We ran r2SCAN (VASP) on Ge_Si at the (4,4) quadruple Shockley stacking fault (4SSF) on (0001) in hexagonal SiC (space group P6_3mc, no. 186) (4H polytype, Zhdanov notation read towards the Si face, charge state 0) and found that its ΔV_rel at a site remote from the fault plane is 3.0 Å³.